Simulation summary

According to LAK + Boltzmann transport with a constant mean free path, LuNi2B2C (I4/mmm) (r2SCAN structure) (remark: not checked against measurements) has a transverse orbital magnetoresistance ratio averaged over three axes for field times mean free path of 100 T nm of 1.2 %, a transverse orbital magnetoresistance ratio averaged over three axes for field times mean free path of 1000 T nm of 27 %, a longitudinal orbital MR ratio [ρ(B) − ρ(0)]/ρ(0) at Bℓ = 100 T nm, three-axis mean of 0.65 % and a longitudinal orbital MR ratio [ρ(B) − ρ(0)]/ρ(0) at Bℓ = 1000 T nm, three-axis mean of 17 %.
At the ωB97M(2)//PBE0-D3(BJ) level, the gas-phase reaction AlMe2(NEt2) → AlHMe2 + EtN=CHMe (remark: not checked against measurements; the saddle lies below the separated products) shows a single-step enthalpy barrier at 298 K of 144.7 kJ/mol.
At the DFT (r2SCAN) level, IrO2 (No. 136) (at the r2SCAN equilibrium geometry) shows a specific Sharvin conductance, (001) plane of 0.522 ×10¹⁵ S/m², a specific Sharvin conductance, (100) plane of 0.686 ×10¹⁵ S/m², a specific Sharvin conductance, (110) plane of 0.650 ×10¹⁵ S/m², a specific Sharvin conductance, (101) plane of 0.579 ×10¹⁵ S/m² and a specific Sharvin conductance, (111) plane of 0.608 ×10¹⁵ S/m².
At the rev-vdW-DF2 level, breakdown of Rh(CH2CHCH)(CO)2* into Rh(CO)2* and CH2CHCH* on an Rh(111) surface carrying a preadsorbed O layer of 9.9 atoms per nm² (periodic surface cell of 1.01 square nanometres) (remark: the layer rearranges into a higher form than its reference, and a lower one may exist; the search may have missed a lower arrangement of the layer) shows a Rh–C distance in the transition state, breaking bond of 3.20 Å, a transition-state imaginary-mode wavenumber with immobile slab atoms, sign dropped of 120 cm-1, a net Bader charge of the adsorbate at the transition state of 0.12 e and a zero-point energy correction to the forward activation energy of -0.09 eV.